DFT results

r²SCAN+SOC predicts that a Ge-for-Si substitution in monoclinic Be2Si2P3As [#5] (1-in-16 replacement) (remark: doubtful: it includes the strain energy of another functional's geometry) has a substitutional energy of 0.40 eV.